Calculated properties

* trigonal Zn6SeO5 (P31m): PBEsol maximum phonon frequency at Γ (simulation cell) 514.1 cm-1, alloy formation enthalpy from the P63mc parent compounds ZnO and ZnSe 58.60 meV atom⁻¹